First-principles data

an O vacancy with 2 N in place of 2 O beside it near the interface of amorphous HfO2 on amorphous In2O3, 2.4 Å into the amorphous In2O3 from interface 1; r2SCAN (remark: one site in one model; one charge is only metastable; the glass itself may hold the carrier; the defect moves or rebonds away from this site; includes a wider rearrangement of the stack; an unsure charge correction; the same calculation in HSE06 missed its lab check); transition level above valence band of amorphous In2O3 (+5/0) 1.22 eV